{"formula": "Ga₂AlP₂Sb", "sg": "Imm2, no. 44", "xc": "DFT-PBEsol", "mean electron mass [m_e]": 0.16}
{"formula": "Mg2ZnO3", "sg": "P-3m1", "case": "+1% uniaxial strain along [0001]", "xc": "DFT-PBEsol", "mean electron mass [m_e]": 0.29}
{"formula": "W₃MoSe₈", "sg": "P6̄m2, no. 187", "case": "pressurized to 4 GPa", "xc": "GFN1-xTB (tight binding)", "mean electron mass [m_e]": 0.60}
{"formula": "AgPO₂H₂", "sg": "C2/m, no. 12", "xc": "DFT (LDA)", "mean electron mass [m_e]": 0.73}
{"formula": "Sr₆GaN₅", "sg": "P6₃/mcm, no. 193", "case": "+3% equibiaxial strain in (0001)", "xc": "DFT-PBEsol", "mean electron mass [m_e]": 0.28}
{"formula": "MoAsF", "sg": "R3m, no. 160", "case": "+1.5% strain applied along the [11̄00] axis", "xc": "PBE+D3(BJ)", "remark": "doubtful", "mean electron mass [m_e]": 0.92}
{"formula": "K₂As₄S₇", "sg": "C2/c, no. 15", "xc": "DFT-PBEsol", "mean electron mass [m_e]": 0.89}
{"formula": "BN", "sg": "P-6m2", "xc": "vdW-DF", "mean electron mass [m_e]": 0.77}
{"formula": "SrTiO3", "sg": "P63/mmc", "case": "+2% uniaxial strain along [1-100], other dimensions held", "experiment": "SrTiO3 (phase not stated): electron mass = 5.1 m_e (7.5e+19 carriers per cm³, 4.2 K, density-of-states, all ellipsoids, n-type hydrogen-reduced, magnetic susceptibility)", "xc": "DFT-r2SCAN", "mean electron mass [m_e]": 0.72}
{"formula": "NaMnF3", "sg": "Pm-3m", "xc": "PBE+U", "mean electron mass [m_e]": 0.55}
{"formula": "ScYAl₂O₆", "sg": "P3̄m1, no. 164", "case": "pressurized to 2.5 GPa", "xc": "DFT-PBEsol", "mean electron mass [m_e]": 0.41}
{"formula": "MgZn₄O₅", "sg": "I4̄m2, no. 119", "case": "+3% equibiaxial strain in (110)", "xc": "WC", "mean electron mass [m_e]": 0.19}
{"formula": "Sr₂HfTiO₆", "sg": "P4/mmm, no. 123", "case": "pressurized to 5 GPa", "xc": "RPBE", "remark": "doubtful", "mean electron mass [m_e]": 0.65}
{"formula": "SnS2", "case": "sheet", "xc": "rev-vdW-DF2", "mean electron mass [m_e]": 0.42}
{"formula": "MgSnO₂", "sg": "P4mm, no. 99", "xc": "DFT (LDA)", "mean electron mass [m_e]": 0.32}
{"formula": "ZrTiO4", "sg": "P21", "case": "+3% uniaxial strain along [010]", "xc": "DFT (LDA)", "remark": "doubtful", "mean electron mass [m_e]": 1.79}